{"formula": "ScInGaAl2N5", "sg": "Cm", "xc": "DFT-LDA", "remark": "doubtful: it includes the strain energy of another functional's geometry", "formation energy [eV per atom]": -1.40}